{"compound": "Hf₂ZrS₄Se₂", "space_group": "C2", "system": "two-dimensional structure, 1L", "method": "HSE06+D3", "energy of cleavage [J/m2]": 0.24}
{"compound": "TaSn₂S₆", "space_group": "C2/m", "system": "two-dimensional structure, 1L", "method": "rVV10", "energy of cleavage [J/m2]": 0.36}
{"compound": "HfTaS2Se2", "space_group": "P2/m", "system": "sheet, 2 layers", "method": "r²SCAN+D3(BJ)", "energy of cleavage [J/m2]": 0.42}
{"compound": "Te₂Se", "space_group": "R3m", "system": "two-dimensional structure, 4 layers thick", "method": "r²SCAN+D4", "energy of cleavage [J/m2]": 0.35}